First-principles data

CaMgMo6Se8 in P-1
functional: r²SCAN
G: 33 GPa
elastic modulus: 83 GPa

NaIn6Sb6 in R-3m
functional: r2SCAN+rVV10
G: 19 GPa
elastic modulus: 49 GPa

K12OS5 in P-62m
functional: r2SCAN+rVV10
G: 12 GPa
elastic modulus: 31 GPa

CsAgHg2Si2Te6 in P-1
functional: r2SCAN+rVV10
G: 8 GPa
elastic modulus: 20 GPa